Relaxed structures from a DFT study of B at the Σ13 (431)[-111] symmetric tilt grain boundary in bcc W

They can include metastable forms and reference structures, such as a clean host or a free molecule. Learned potentials proposed many of the starting structures, and made any amorphous part.

A periodic cell (BW160), relaxed in r2SCAN with the first 24 atoms held:
161
Lattice="10.9777 0 0 -4.574 9.3292 0 0 0 25.4764" pbc="T T T"
W -2.201 6.337 0.622
W 0.543 6.337 0.622
W 3.288 6.337 0.622
W 6.032 6.337 0.622
W -2.967 8.929 0.946
W -0.223 8.929 0.946
W 2.522 8.929 0.946
W 5.266 8.929 0.946
W 0.808 2.216 1.756
W 3.553 2.216 1.756
W 6.297 2.216 1.756
W 9.042 2.216 1.756
W -1.479 6.88 23.72
W 1.266 6.88 23.72
W 4.01 6.88 23.72
W 6.755 6.88 23.72
W -0.68 4.264 24.531
W 2.065 4.264 24.531
W 4.809 4.264 24.531
W 7.553 4.264 24.531
W 0.086 1.672 24.854
W 2.83 1.672 24.854
W 5.575 1.672 24.854
W 8.319 1.672 24.854
W -0.28 4.626 2.362
W 2.465 4.627 2.363
W 5.21 4.626 2.364
W 7.954 4.627 2.365
W -1.182 7.179 2.972
W 1.563 7.178 2.972
W 4.308 7.178 2.973
W 7.052 7.179 2.972
W 2.521 0.331 3.508
W 5.266 0.331 3.507
W 8.01 0.331 3.507
W 10.754 0.331 3.507
W -1.149 2.84 4.213
W 1.596 2.841 4.214
W 4.341 2.841 4.215
W 7.085 2.841 4.216
W -2.079 5.358 4.821
W 0.664 5.358 4.822
W 3.41 5.358 4.821
W 6.155 5.358 4.824
W -3.002 7.868 5.428
W -0.256 7.868 5.428
W 2.489 7.868 5.429
W 5.233 7.868 5.429
W 0.675 1.034 6.032
W 3.423 1.033 6.03
W 6.167 1.033 6.032
W 8.909 1.033 6.034
W -0.257 3.556 6.692
W 2.492 3.554 6.687
W 5.237 3.556 6.691
W 7.982 3.555 6.694
W -1.154 6.061 7.292
W 1.592 6.057 7.284
W 4.34 6.057 7.29
W 7.084 6.059 7.292
W -2.076 8.569 7.902
W 0.672 8.566 7.902
W 3.415 8.568 7.907
W 6.158 8.569 7.906
W 1.571 1.743 8.514
W 4.322 1.745 8.519
W 7.065 1.746 8.523
W 9.8 1.741 8.523
W 0.633 4.247 9.171
W 3.39 4.248 9.18
W 6.151 4.256 9.194
W 8.878 4.262 9.207
W 2.517 6.743 9.732
W -0.231 6.754 9.736
W 5.267 6.755 9.744
W -2.971 6.756 9.751
W -3.875 9.299 10.383
W -1.117 9.298 10.377
W 1.63 9.28 10.397
W 4.356 9.288 10.402
W -0.371 2.389 10.982
W 2.383 2.379 10.989
W 5.137 2.372 10.988
W 7.868 2.387 10.992
W 4.366 4.949 11.635
W 1.519 4.965 11.646
W -1.186 5.017 11.745
W 7.065 5.014 11.741
W 3.538 7.462 12.141
W -1.927 7.604 12.12
W 0.8 7.578 12.128
W 6.298 7.586 12.128
W 0.356 3.006 13.349
W 3.128 3.11 13.348
B 2.843 5.437 13.344
W 5.884 3.032 13.354
W 8.615 3.022 13.355
W 1.165 0.449 13.646
W 6.649 0.435 13.633
W 9.387 0.433 13.643
W 3.897 0.456 13.632
W -2.633 7.175 14.517
W 0.094 7.215 14.531
W 5.632 7.199 14.544
W 2.883 7.274 14.611
W 6.706 4.749 15.112
W -1.523 4.75 15.098
W 1.23 4.782 15.052
W 4.01 4.761 15.173
W -0.63 2.196 15.709
W 2.107 2.195 15.695
W 4.848 2.18 15.697
W 7.596 2.19 15.711
W -4.342 9.041 16.254
W -1.607 9.043 16.251
W 1.133 9.056 16.27
W 3.897 9.069 16.287
W -0.673 6.511 16.969
W 2.064 6.511 16.995
W 4.821 6.531 16.998
W 7.565 6.513 16.976
W 0.252 3.992 17.564
W 2.993 3.99 17.572
W 5.749 3.987 17.582
W 8.489 3.99 17.57
W 1.173 1.482 18.174
W 3.912 1.482 18.172
W 6.657 1.482 18.176
W 9.408 1.483 18.177
W -2.508 8.306 18.776
W 0.231 8.306 18.781
W 2.977 8.311 18.791
W 5.727 8.307 18.786
W -1.58 5.766 19.445
W 1.162 5.764 19.448
W 3.909 5.766 19.451
W 6.656 5.766 19.451
W -0.685 3.265 20.043
W 2.058 3.263 20.045
W 4.801 3.262 20.046
W 7.549 3.264 20.048
W 2.977 0.749 20.65
W 0.235 0.752 20.649
W 5.719 0.75 20.65
W 8.466 0.751 20.651
W -3.419 7.552 21.26
W -0.676 7.552 21.258
W 2.068 7.552 21.261
W 4.815 7.554 21.263
W 0.253 5.029 21.964
W 2.997 5.029 21.965
W 5.742 5.029 21.966
W 8.487 5.028 21.966
W 1.12 2.543 22.503
W 3.865 2.543 22.505
W 6.608 2.544 22.505
W 9.354 2.544 22.506
W -2.56 9.307 23.109
W 0.184 9.307 23.111
W 2.927 9.307 23.111
W 5.673 9.307 23.111

A periodic cell (BW160), relaxed in r2SCAN with the first 24 atoms held:
161
Lattice="10.9777 0 0 -4.574 9.3292 0 0 0 25.4764" pbc="T T T"
W -2.201 6.337 0.622
W 0.543 6.337 0.622
W 3.288 6.337 0.622
W 6.032 6.337 0.622
W -2.967 8.929 0.946
W -0.223 8.929 0.946
W 2.522 8.929 0.946
W 5.266 8.929 0.946
W 0.808 2.216 1.756
W 3.553 2.216 1.756
W 6.297 2.216 1.756
W 9.042 2.216 1.756
W -1.479 6.88 23.72
W 1.266 6.88 23.72
W 4.01 6.88 23.72
W 6.755 6.88 23.72
W -0.68 4.264 24.531
W 2.065 4.264 24.531
W 4.809 4.264 24.531
W 7.553 4.264 24.531
W 0.086 1.672 24.854
W 2.83 1.672 24.854
W 5.575 1.672 24.854
W 8.319 1.672 24.854
W -0.274 4.634 2.367
W 2.47 4.634 2.366
W 5.214 4.633 2.367
W 7.959 4.632 2.366
W -1.17 7.189 2.973
W 1.575 7.189 2.973
W 4.317 7.189 2.972
W 7.061 7.189 2.972
W 2.534 0.344 3.508
W 5.277 0.345 3.509
W 8.021 0.344 3.509
W 10.765 0.344 3.508
W -1.138 2.861 4.217
W 1.609 2.86 4.215
W 4.352 2.862 4.216
W 7.095 2.861 4.218
W -2.063 5.38 4.827
W 0.684 5.379 4.827
W 3.428 5.381 4.832
W 6.171 5.381 4.827
W -2.982 7.889 5.425
W -0.234 7.888 5.429
W 2.508 7.89 5.429
W 5.249 7.89 5.428
W 0.694 1.059 6.019
W 3.443 1.06 6.025
W 6.184 1.063 6.031
W 8.928 1.063 6.027
W -0.229 3.593 6.694
W 2.512 3.593 6.697
W 5.256 3.595 6.702
W 7.998 3.595 6.699
W -1.121 6.089 7.3
W 1.624 6.088 7.308
W 4.368 6.096 7.306
W 7.106 6.092 7.301
W -2.047 8.592 7.887
W 0.708 8.593 7.898
W 3.439 8.602 7.902
W 6.182 8.596 7.889
W 1.588 1.782 8.483
W 4.333 1.786 8.505
W 7.085 1.8 8.506
W 9.827 1.792 8.498
W -2.058 4.315 9.208
W 0.675 4.292 9.232
W 3.412 4.298 9.244
W 6.168 4.328 9.224
W -2.927 6.802 9.759
W -0.182 6.794 9.759
W 2.579 6.803 9.777
W 5.302 6.798 9.778
W 0.747 0.008 10.331
W 8.986 0.051 10.342
W -1.06 9.319 10.339
W 6.233 0.035 10.364
W 5.111 2.452 10.945
W 2.242 2.264 11.002
W -0.41 2.447 10.989
W 7.872 2.464 10.975
B 3.505 3.94 11.445
W -1.11 5.078 11.798
W 1.621 5.071 11.784
W 7.198 5.087 11.767
W -1.889 7.67 12.12
W 0.844 7.676 12.117
W 6.356 7.725 12.127
W 3.579 7.751 12.126
W 4.647 5.362 12.536
W 5.852 2.975 13.346
W 0.345 2.997 13.365
W 3.071 2.963 13.363
W 8.582 2.999 13.356
W 1.129 0.415 13.704
W 3.877 0.399 13.699
W 6.612 0.409 13.719
W 9.363 0.42 13.709
W -2.63 7.138 14.504
W 0.119 7.123 14.501
W 2.854 7.137 14.501
W 5.612 7.17 14.518
W -1.577 4.711 15.106
W 1.181 4.701 15.113
W 3.912 4.695 15.134
W 6.657 4.712 15.092
W 2.072 2.147 15.733
W 4.815 2.144 15.717
W -0.672 2.154 15.725
W 7.561 2.153 15.72
W -4.371 8.999 16.272
W -1.623 8.989 16.263
W 1.117 8.991 16.265
W 3.86 8.998 16.268
W -0.697 6.473 16.962
W 2.048 6.47 16.969
W 4.791 6.479 16.97
W 7.534 6.477 16.963
W 0.224 3.956 17.576
W 2.969 3.952 17.586
W 5.717 3.957 17.571
W 8.457 3.958 17.571
W 1.147 1.441 18.182
W 3.893 1.442 18.183
W 6.635 1.446 18.177
W 9.378 1.446 18.18
W -2.53 8.268 18.78
W 0.213 8.269 18.781
W 2.958 8.271 18.781
W 5.703 8.271 18.783
W -1.6 5.739 19.446
W 1.143 5.74 19.446
W 3.89 5.737 19.448
W 6.634 5.739 19.444
W -0.705 3.239 20.047
W 2.039 3.238 20.049
W 4.787 3.237 20.048
W 7.529 3.238 20.047
W 0.216 0.725 20.653
W 2.962 0.726 20.652
W 5.706 0.726 20.651
W 8.448 0.726 20.651
W -3.43 7.533 21.26
W -0.687 7.533 21.26
W 2.058 7.533 21.26
W 4.802 7.533 21.261
W 0.241 5.014 21.969
W 2.986 5.014 21.968
W 5.73 5.014 21.967
W 8.474 5.014 21.967
W 1.11 2.53 22.505
W 3.855 2.529 22.504
W 6.6 2.53 22.505
W 9.344 2.53 22.504
W -2.565 9.3 23.111
W 0.179 9.3 23.11
W 2.924 9.3 23.111
W 5.668 9.301 23.11

A periodic cell (BW160), relaxed in r2SCAN with the first 24 atoms held:
161
Lattice="10.9777 0 0 -4.574 9.3292 0 0 0 25.4764" pbc="T T T"
W -2.201 6.337 0.622
W 0.543 6.337 0.622
W 3.288 6.337 0.622
W 6.032 6.337 0.622
W -2.967 8.929 0.946
W -0.223 8.929 0.946
W 2.522 8.929 0.946
W 5.266 8.929 0.946
W 0.808 2.216 1.756
W 3.553 2.216 1.756
W 6.297 2.216 1.756
W 9.042 2.216 1.756
W -1.479 6.88 23.72
W 1.266 6.88 23.72
W 4.01 6.88 23.72
W 6.755 6.88 23.72
W -0.68 4.264 24.531
W 2.065 4.264 24.531
W 4.809 4.264 24.531
W 7.553 4.264 24.531
W 0.086 1.672 24.854
W 2.83 1.672 24.854
W 5.575 1.672 24.854
W 8.319 1.672 24.854
W -0.278 4.637 2.364
W 2.467 4.636 2.364
W 5.21 4.637 2.365
W 7.955 4.637 2.363
W -1.175 7.197 2.968
W 1.57 7.196 2.97
W 4.313 7.196 2.971
W 7.058 7.196 2.97
W 8.019 0.35 3.509
W 2.528 0.354 3.508
W 5.275 0.354 3.507
W 10.761 0.352 3.507
W -1.141 2.869 4.213
W 1.602 2.873 4.215
W 4.346 2.873 4.216
W 7.091 2.87 4.215
W -2.07 5.389 4.816
W 0.678 5.393 4.821
W 3.421 5.393 4.828
W 6.161 5.392 4.826
W -2.993 7.907 5.42
W -0.245 7.91 5.418
W 2.502 7.904 5.429
W 5.244 7.903 5.429
W 0.689 1.078 6.026
W 3.435 1.081 6.025
W 6.183 1.08 6.025
W 8.923 1.074 6.03
W -0.24 3.606 6.689
W 2.505 3.61 6.696
W 5.248 3.612 6.698
W 7.994 3.606 6.69
W -1.153 6.113 7.256
W 1.605 6.119 7.295
W 4.347 6.11 7.31
W 7.095 6.111 7.292
W -2.068 8.637 7.883
W 0.698 8.649 7.88
W 3.435 8.621 7.903
W 6.174 8.615 7.898
W 1.592 1.809 8.507
W 4.341 1.82 8.505
W 7.087 1.813 8.51
W 9.826 1.809 8.497
W -2.073 4.329 9.209
W 0.656 4.335 9.191
W 3.418 4.325 9.223
W 6.173 4.326 9.209
W -0.297 6.917 9.636
W -2.959 6.813 9.753
W 2.534 6.787 9.795
W 5.294 6.812 9.767
W 0.74 0.03 10.358
W 8.975 0.045 10.361
W 3.463 0.071 10.384
W 6.232 0.052 10.36
W 2.377 2.476 10.947
B 0.902 5.704 10.937
W -0.351 2.43 10.974
W 5.146 2.474 10.971
W 7.884 2.465 10.97
W -1.04 5.044 11.77
W 4.494 5.06 11.785
W 7.158 5.075 11.807
W 0.831 7.648 12.096
W -1.903 7.655 12.115
W 3.628 7.698 12.142
W 6.346 7.659 12.125
W 1.967 5.239 12.689
W 0.354 2.928 13.362
W 3.122 2.912 13.355
W 5.876 2.952 13.355
W 8.614 2.956 13.359
W 3.895 0.347 13.724
W 1.152 0.369 13.711
W 6.635 0.377 13.707
W 9.373 0.378 13.721
W -2.614 7.098 14.504
W 0.124 7.111 14.51
W 2.885 7.131 14.525
W 5.618 7.109 14.513
W -1.561 4.674 15.113
W 3.94 4.669 15.109
W 6.669 4.678 15.103
W 1.161 4.65 15.171
W -0.656 2.118 15.73
W 2.089 2.112 15.734
W 4.835 2.119 15.722
W 7.578 2.126 15.729
W -4.355 8.963 16.27
W -1.615 8.963 16.275
W 1.132 8.969 16.273
W 3.876 8.974 16.278
W -0.689 6.447 16.976
W 7.544 6.447 16.967
W 2.058 6.451 16.978
W 4.801 6.451 16.967
W 0.231 3.929 17.595
W 2.986 3.931 17.582
W 5.726 3.933 17.577
W 8.466 3.934 17.577
W 1.158 1.421 18.19
W 3.902 1.422 18.184
W 6.644 1.424 18.183
W 9.391 1.421 18.184
W -2.523 8.249 18.786
W 5.712 8.249 18.784
W 0.223 8.251 18.786
W 2.968 8.253 18.787
W -1.594 5.723 19.45
W 3.897 5.722 19.449
W 6.641 5.722 19.449
W 1.153 5.721 19.454
W -0.7 3.224 20.053
W 2.049 3.222 20.053
W 4.792 3.223 20.051
W 7.535 3.225 20.051
W 0.223 0.714 20.655
W 2.967 0.713 20.655
W 5.71 0.713 20.654
W 8.455 0.713 20.656
W -3.426 7.523 21.262
W -0.682 7.522 21.262
W 2.063 7.523 21.264
W 4.808 7.523 21.262
W 0.245 5.007 21.971
W 2.99 5.006 21.971
W 5.733 5.007 21.971
W 8.477 5.006 21.973
W 1.113 2.522 22.506
W 3.858 2.523 22.506
W 6.602 2.523 22.506
W 9.347 2.523 22.507
W -2.562 9.296 23.113
W 0.183 9.296 23.114
W 2.927 9.297 23.112
W 5.672 9.295 23.114

A periodic cell (BW160), relaxed in r2SCAN with the first 24 atoms held:
161
Lattice="10.9777 0 0 -4.574 9.3292 0 0 0 25.4764" pbc="T T T"
W -2.201 6.337 0.622
W 0.543 6.337 0.622
W 3.288 6.337 0.622
W 6.032 6.337 0.622
W -2.967 8.929 0.946
W -0.223 8.929 0.946
W 2.522 8.929 0.946
W 5.266 8.929 0.946
W 0.808 2.216 1.756
W 3.553 2.216 1.756
W 6.297 2.216 1.756
W 9.042 2.216 1.756
W -1.479 6.88 23.72
W 1.266 6.88 23.72
W 4.01 6.88 23.72
W 6.755 6.88 23.72
W -0.68 4.264 24.531
W 2.065 4.264 24.531
W 4.809 4.264 24.531
W 7.553 4.264 24.531
W 0.086 1.672 24.854
W 2.83 1.672 24.854
W 5.575 1.672 24.854
W 8.319 1.672 24.854
W -0.27 4.635 2.367
W 2.475 4.634 2.362
W 5.221 4.633 2.362
W 7.965 4.634 2.365
W -1.164 7.193 2.972
W 1.579 7.192 2.972
W 4.325 7.195 2.97
W 7.071 7.193 2.971
W 2.541 0.346 3.508
W 5.286 0.346 3.509
W 8.03 0.347 3.509
W 10.774 0.349 3.511
W -1.127 2.864 4.216
W 1.614 2.862 4.209
W 4.363 2.861 4.209
W 7.11 2.861 4.211
W -2.048 5.385 4.829
W 0.691 5.385 4.825
W 3.442 5.385 4.814
W 6.189 5.388 4.821
W -2.965 7.895 5.433
W -0.223 7.89 5.434
W 2.519 7.896 5.429
W 5.267 7.902 5.423
W 0.71 1.065 6.028
W 3.459 1.059 6.023
W 6.205 1.062 6.026
W 8.945 1.071 6.032
W -0.216 3.601 6.702
W 2.524 3.588 6.656
W 5.298 3.591 6.668
W 8.024 3.604 6.702
W -1.103 6.099 7.316
W 1.641 6.094 7.298
W 4.394 6.121 7.271
W 7.131 6.106 7.298
W -2.028 8.606 7.912
W 0.717 8.594 7.908
W 3.462 8.612 7.899
W 6.203 8.617 7.902
W 1.618 1.804 8.5
W 4.377 1.776 8.492
W 7.113 1.8 8.506
W 9.851 1.808 8.511
W 3.566 4.269 9.027
W -2.045 4.325 9.245
W 0.709 4.322 9.23
W 6.218 4.323 9.216
W -2.923 6.812 9.768
W -0.174 6.799 9.807
W 2.562 6.778 9.785
W 5.311 6.81 9.755
W 6.25 0.05 10.344
W 0.75 0.046 10.367
W 3.486 0.05 10.364
W 8.992 0.043 10.356
B 2.388 4.719 10.699
W -0.37 2.449 11.002
W 2.361 2.5 10.963
W 5.145 2.455 10.961
W 7.878 2.457 10.986
W 4.35 5.075 11.76
W 7.109 5.081 11.803
W -1.156 5.097 11.866
W -1.934 7.692 12.124
W 3.582 7.719 12.132
W 6.307 7.663 12.113
W 0.799 7.781 12.143
W 1.625 5.309 12.536
W 0.293 2.938 13.404
W 3.058 2.961 13.371
W 5.815 3.005 13.353
W 8.562 2.99 13.377
W 1.092 0.383 13.708
W 3.833 0.409 13.736
W 6.585 0.42 13.723
W 9.323 0.388 13.708
W -2.662 7.114 14.503
W 0.065 7.143 14.512
W 2.828 7.149 14.508
W 5.57 7.122 14.5
W -1.602 4.697 15.127
W 3.87 4.706 15.091
W 6.626 4.703 15.113
W 1.12 4.683 15.164
W -0.698 2.135 15.742
W 2.044 2.135 15.738
W 4.79 2.15 15.725
W 7.534 2.147 15.729
W -4.395 8.979 16.269
W -1.656 8.985 16.274
W 1.091 8.993 16.274
W 3.837 8.989 16.27
W -0.726 6.465 16.978
W 2.017 6.473 16.974
W 4.761 6.468 16.963
W 7.509 6.465 16.968
W 0.201 3.945 17.597
W 8.432 3.948 17.583
W 2.95 3.951 17.58
W 5.687 3.953 17.574
W 1.127 1.434 18.19
W 3.871 1.44 18.185
W 6.613 1.439 18.184
W 9.358 1.434 18.187
W -2.551 8.263 18.786
W 0.194 8.266 18.786
W 2.938 8.266 18.785
W 5.683 8.261 18.783
W 3.871 5.735 19.448
W 6.615 5.734 19.45
W -1.619 5.734 19.452
W 1.128 5.734 19.453
W -0.722 3.234 20.055
W 2.026 3.234 20.053
W 4.769 3.235 20.051
W 7.511 3.234 20.05
W 0.203 0.722 20.656
W 2.948 0.722 20.655
W 5.691 0.722 20.655
W 8.436 0.721 20.656
W -3.442 7.53 21.262
W -0.697 7.53 21.262
W 2.048 7.531 21.263
W 4.792 7.53 21.262
W 0.232 5.011 21.971
W 2.976 5.012 21.969
W 5.72 5.012 21.97
W 8.465 5.011 21.972
W 1.102 2.526 22.506
W 3.847 2.528 22.506
W 6.591 2.528 22.506
W 9.335 2.527 22.507
W -2.57 9.298 23.113
W 0.174 9.299 23.113
W 2.918 9.299 23.113
W 5.663 9.299 23.113

A periodic cell (BW159), relaxed in r2SCAN with the first 24 atoms held:
160
Lattice="10.9777 0 0 -4.574 9.3292 0 0 0 25.4764" pbc="T T T"
W -2.201 6.337 0.622
W 0.543 6.337 0.622
W 3.288 6.337 0.622
W 6.032 6.337 0.622
W -2.967 8.929 0.946
W -0.223 8.929 0.946
W 2.522 8.929 0.946
W 5.266 8.929 0.946
W 0.808 2.216 1.756
W 3.553 2.216 1.756
W 6.297 2.216 1.756
W 9.042 2.216 1.756
W -1.479 6.88 23.72
W 1.266 6.88 23.72
W 4.01 6.88 23.72
W 6.755 6.88 23.72
W -0.68 4.264 24.531
W 2.065 4.264 24.531
W 4.809 4.264 24.531
W 7.553 4.264 24.531
W 0.086 1.672 24.854
W 2.83 1.672 24.854
W 5.575 1.672 24.854
W 8.319 1.672 24.854
W -0.286 4.637 2.379
W 2.459 4.636 2.38
W 5.202 4.636 2.379
W 7.948 4.636 2.38
W -1.185 7.191 2.986
W 1.559 7.192 2.987
W 4.303 7.193 2.986
W 7.047 7.193 2.985
W 2.517 0.347 3.521
W 5.262 0.348 3.525
W 8.005 0.347 3.525
W 10.75 0.347 3.523
W -1.156 2.863 4.232
W 1.587 2.863 4.234
W 4.332 2.863 4.234
W 7.076 2.863 4.234
W -2.087 5.384 4.846
W 3.401 5.385 4.849
W 6.143 5.384 4.849
W 0.658 5.385 4.85
W -3.01 7.894 5.452
W -0.263 7.896 5.457
W 2.479 7.895 5.457
W 5.219 7.895 5.455
W 0.667 1.065 6.055
W 3.413 1.066 6.057
W 6.155 1.065 6.06
W 8.898 1.065 6.058
W -0.264 3.595 6.727
W 2.479 3.598 6.724
W 5.221 3.596 6.726
W 7.968 3.594 6.723
W -1.158 6.098 7.329
W 1.578 6.1 7.336
W 4.313 6.103 7.345
W 7.066 6.097 7.327
W -2.083 8.605 7.928
W 0.659 8.605 7.948
W 3.393 8.614 7.947
W 6.142 8.609 7.933
W 1.565 1.794 8.543
W 4.31 1.798 8.547
W 7.045 1.796 8.549
W 9.787 1.791 8.545
W -2.109 4.314 9.24
W 6.122 4.316 9.246
W 0.632 4.318 9.253
W 3.372 4.321 9.259
W -2.985 6.796 9.774
W -0.228 6.803 9.833
W 2.462 6.807 9.842
W 5.234 6.808 9.799
W 0.688 0.026 10.385
W 3.445 0.014 10.4
W 8.897 0.015 10.421
W 1.568 9.326 10.467
W -0.381 2.443 10.995
W 5.107 2.441 11.014
W 7.854 2.446 10.999
W 2.365 2.451 10.988
W -1.199 5.03 11.799
W 4.284 5.077 11.805
W 7.03 5.062 11.801
W 1.535 5.132 11.907
B 0.511 7.972 11.994
W -1.925 7.635 12.091
W 6.282 7.647 12.121
W 3.442 7.658 12.158
W 6.674 0.476 13.334
W 3.116 3.025 13.342
W 0.383 2.997 13.354
W 5.867 3.048 13.359
W 8.622 3.004 13.362
W 3.942 0.412 13.536
W 1.168 0.402 13.642
W 9.412 0.41 13.678
W 0.257 7.179 14.206
W -2.574 7.133 14.469
W 2.928 7.102 14.541
W 5.629 7.122 14.496
W -1.503 4.732 15.073
W 1.217 4.734 15.057
W 3.973 4.69 15.105
W 6.723 4.717 15.104
W 2.128 2.133 15.677
W 4.876 2.124 15.663
W 7.606 2.144 15.689
W -0.621 2.153 15.695
W -4.317 8.99 16.233
W -1.557 8.972 16.181
W 1.162 8.974 16.153
W 3.903 9.005 16.222
W -0.636 6.481 16.895
W 2.085 6.473 16.932
W 7.588 6.478 16.931
W 4.843 6.47 16.955
W 3.011 3.946 17.543
W 0.27 3.957 17.541
W 8.506 3.959 17.544
W 5.76 3.947 17.553
W 1.193 1.438 18.144
W 3.936 1.431 18.135
W 6.671 1.435 18.141
W 9.42 1.444 18.149
W -2.487 8.267 18.745
W 0.251 8.267 18.734
W 2.993 8.269 18.749
W 5.739 8.271 18.754
W -1.565 5.741 19.411
W 1.176 5.737 19.419
W 3.92 5.735 19.425
W 6.67 5.736 19.427
W -0.675 3.238 20.021
W 2.07 3.233 20.022
W 4.812 3.233 20.022
W 7.56 3.235 20.023
W 0.244 0.725 20.628
W 2.989 0.722 20.625
W 5.731 0.721 20.623
W 8.475 0.725 20.63
W -3.409 7.533 21.242
W -0.666 7.532 21.239
W 2.076 7.533 21.242
W 4.822 7.532 21.244
W 0.259 5.016 21.949
W 3.003 5.014 21.954
W 5.748 5.015 21.954
W 8.494 5.016 21.954
W 1.125 2.53 22.49
W 3.871 2.529 22.49
W 6.614 2.53 22.491
W 9.359 2.531 22.491
W -2.553 9.301 23.097
W 0.191 9.3 23.097
W 2.935 9.301 23.097
W 5.68 9.301 23.1

A periodic cell (W160), relaxed in r2SCAN with the first 24 atoms held:
160
Lattice="10.9777 0 0 -4.574 9.3292 0 0 0 25.4764" pbc="T T T"
W -2.201 6.337 0.622
W 0.543 6.337 0.622
W 3.288 6.337 0.622
W 6.032 6.337 0.622
W -2.967 8.929 0.946
W -0.223 8.929 0.946
W 2.522 8.929 0.946
W 5.266 8.929 0.946
W 0.808 2.216 1.756
W 3.553 2.216 1.756
W 6.297 2.216 1.756
W 9.042 2.216 1.756
W -1.479 6.88 23.72
W 1.266 6.88 23.72
W 4.01 6.88 23.72
W 6.755 6.88 23.72
W -0.68 4.264 24.531
W 2.065 4.264 24.531
W 4.809 4.264 24.531
W 7.553 4.264 24.531
W 0.086 1.672 24.854
W 2.83 1.672 24.854
W 5.575 1.672 24.854
W 8.319 1.672 24.854
W -0.276 4.635 2.368
W 2.468 4.635 2.368
W 5.213 4.635 2.368
W 7.957 4.635 2.368
W -1.173 7.193 2.975
W 1.571 7.193 2.975
W 4.316 7.193 2.975
W 7.06 7.193 2.975
W 2.531 0.348 3.512
W 5.276 0.348 3.512
W 8.02 0.348 3.512
W 10.764 0.348 3.512
W -1.14 2.865 4.22
W 1.604 2.865 4.22
W 4.349 2.865 4.22
W 7.093 2.865 4.22
W -2.066 5.385 4.83
W 0.679 5.385 4.83
W 3.423 5.385 4.83
W 6.168 5.385 4.83
W -2.987 7.896 5.434
W -0.242 7.896 5.434
W 2.502 7.896 5.434
W 5.247 7.896 5.434
W 0.693 1.068 6.035
W 3.438 1.068 6.035
W 6.182 1.068 6.035
W 8.926 1.068 6.035
W -0.238 3.6 6.703
W 2.507 3.6 6.703
W 5.251 3.6 6.703
W 7.996 3.6 6.703
W -1.132 6.1 7.304
W 1.612 6.1 7.304
W 4.357 6.1 7.304
W 7.101 6.1 7.304
W -2.053 8.611 7.907
W 0.691 8.612 7.907
W 3.436 8.612 7.907
W 6.18 8.612 7.907
W 1.596 1.803 8.518
W 4.34 1.803 8.518
W 7.085 1.803 8.517
W 9.829 1.803 8.517
W -2.076 4.319 9.226
W 0.668 4.319 9.226
W 3.413 4.319 9.226
W 6.157 4.319 9.226
W -2.946 6.804 9.763
W -0.201 6.804 9.763
W 2.543 6.804 9.763
W 5.287 6.804 9.763
W 0.732 0.033 10.37
W 3.476 0.033 10.37
W 6.221 0.033 10.369
W 8.965 0.033 10.369
W -0.353 2.452 10.982
W 2.392 2.452 10.982
W 5.136 2.452 10.982
W 7.881 2.452 10.982
W -1.152 5.067 11.793
W 1.593 5.067 11.792
W 4.337 5.067 11.792
W 7.081 5.067 11.793
W -1.918 7.662 12.116
W 0.826 7.662 12.116
W 3.571 7.662 12.116
W 6.315 7.662 12.116
W 0.37 2.996 13.359
W 3.115 2.996 13.359
W 5.859 2.996 13.359
W 8.604 2.996 13.359
W 1.136 0.403 13.686
W 3.881 0.403 13.686
W 6.625 0.402 13.686
W 9.369 0.402 13.686
W -2.638 7.117 14.495
W 0.106 7.117 14.495
W 2.851 7.117 14.495
W 5.595 7.117 14.495
W -1.555 4.697 15.106
W 1.189 4.697 15.106
W 3.934 4.697 15.107
W 6.678 4.697 15.106
W -0.657 2.14 15.713
W 2.087 2.14 15.713
W 4.832 2.14 15.713
W 7.576 2.14 15.713
W -4.362 8.984 16.25
W -1.618 8.984 16.25
W 1.127 8.984 16.25
W 3.871 8.984 16.25
W -0.69 6.467 16.959
W 2.054 6.467 16.959
W 4.799 6.467 16.959
W 7.543 6.467 16.959
W 0.235 3.947 17.569
W 2.98 3.947 17.569
W 5.724 3.947 17.569
W 8.469 3.947 17.569
W 1.156 1.435 18.172
W 3.901 1.435 18.172
W 6.645 1.435 18.172
W 9.389 1.435 18.172
W -2.524 8.264 18.773
W 0.221 8.264 18.773
W 2.965 8.264 18.773
W 5.71 8.264 18.773
W -1.593 5.733 19.441
W 1.151 5.732 19.441
W 3.896 5.733 19.441
W 6.64 5.733 19.441
W -0.699 3.232 20.042
W 2.045 3.232 20.042
W 4.79 3.232 20.042
W 7.534 3.232 20.042
W 0.222 0.721 20.645
W 2.966 0.721 20.645
W 5.71 0.721 20.645
W 8.455 0.721 20.646
W -3.427 7.53 21.256
W -0.682 7.53 21.256
W 2.062 7.53 21.256
W 4.806 7.53 21.256
W 0.245 5.013 21.965
W 2.99 5.013 21.965
W 5.734 5.013 21.965
W 8.479 5.013 21.965
W 1.114 2.528 22.501
W 3.858 2.528 22.501
W 6.603 2.528 22.501
W 9.347 2.528 22.501
W -2.562 9.299 23.108
W 0.182 9.299 23.108
W 2.927 9.299 23.108
W 5.671 9.299 23.108
